compound & symmetry & case & theory & remark & result \\
\hline
CuAu-ordered Ga2SbAs & - & p-type carriers & r2SCAN with spin–orbit coupling & The undoped crystal's own electrons and holes change the coefficient by 10 μV/K or more up to 10¹⁹ per cm³ at 600 K and up to 10¹⁹ at 900 K, and the second set's often at heavier doping and lower temperature too. Those values, of which some even have their sign reversed, hang on the gap, and on giving electrons and holes the same relaxation time. r2SCAN usually makes a gap too narrow. HSE06 gives these bands a gap of 0.47 eV & Seebeck coefficient α for a doping density of 1e+18/cm³ at 600 K -29 uV/K; Seebeck coefficient α for a doping density of 1e+19/cm³ at 600 K 268 uV/K; Seebeck coefficient α for a doping density of 1e+20/cm³ at 600 K 144 uV/K \\
Mg2HgZnSe4 & I-42m & - & r2SCAN with spin–orbit coupling & - & undoped conductivity σ divided by scattering time τ at 900 K 0.00039 ×10¹⁸ per Ω m s \\